AlCa₅Cd₄ [P4/mmm, No. 123] | hybrid DFT (HSE06) (remark: doubtful) | average DOS within approximately ±0.2 eV of the Fermi level 0.502 states/eV per atom